Computed values

tetragonal LiPbInO₄ (space group P4₃22) by r2SCAN+rVV10 => ΔE$_f$ -1.58 eV/atom
Nb2VC2 (space group C2/m) by PBEsol => shear elastic modulus 140 GPa, modulus of elasticity 352 GPa
Mn$_2$ZnN (space group Cmcm) by r²SCAN => shear elastic modulus 87 GPa, modulus of elasticity 203 GPa
FeAs (space group P6$_3$/mmc) by r²SCAN => maximum magnetic moment on an individual atom 2.54 μ_B, J$_s$ 0.00 T, absolute value of the spin polarization at E$_F$ 0.00 %, energy of the lowest non-ferromagnetic order relative to the ferromagnetic state -57 meV per magnetic atom; vs measured: FeAs (MnP type, Pnma): ordered moment 0.5 μB (for Fe, double-helical magnetic order)
MnIn31O32 (space group I4mm) by r²SCAN => shear elastic modulus 28 GPa, modulus of elasticity 75 GPa
KLi$_3$SiO$_4$ (space group I4/m) by r²SCAN => shear elastic modulus 40 GPa, modulus of elasticity 101 GPa
SrSn$_2$O$_3$ (space group Pcca), gap: HSE06 by the Bethe-Salpeter equation (on r2SCAN's bands, from HSE06's gap) => excitation energy of the lowest bright exciton (using the HSE06 band gap) 2.70 eV
Pr$_5$UN$_6$ (space group C2/m), neutral vacant nitrogen site (VN), under nitrogen-rich conditions by r2SCAN+rVV10 => E$_f$ 3.90 eV
half-Heusler MgAuSn by r²SCAN => density ρ 8.47 g cm⁻³, energy relative to competing phases -61 meV atom⁻¹, atomization energy per atom 3.25 eV/atom, N(E$_F$) 0.33 per eV per atom
LiWRu$_2$ (space group Fm$\bar{3}$m) by r²SCAN => shear elastic modulus 92 GPa, modulus of elasticity 244 GPa
ZrSnO4 (space group Cmmm) by the study of doping limits (r2SCAN, against HSE06's band edges) => n-type doping limit below the CBM -0.54 eV, p-type Fermi-level pinning energy above the valence-band maximum 0.88 eV
Si$_2$BAs (space group R3m) by r2SCAN+rVV10 => shear elastic modulus 86 GPa, modulus of elasticity 204 GPa
Mn$_5$Co$_3$ (space group Cmmm), (221) face, slab: large by RPBE => RPBE adsorption energy of C 1.46 eV, RPBE adsorption energy of O -1.16 eV, difference in energy of adsorption (C minus O) at the GGA-RPBE level 2.62 eV
PrMn$_2$O$_5$ (space group Pbam) by r2SCAN+U (remark: 4f moments left out) => magnetization M 0.00 μB/atom
Pb$_2$CdO$_2$Br$_2$ (space group C2/m), (001) face by RPBE => RPBE adsorption energy of N 4.12 eV
VCrSi$_4$ (space group P2), (12$\bar{2}$) face by r²SCAN => surface energy σ 1.95 J m-2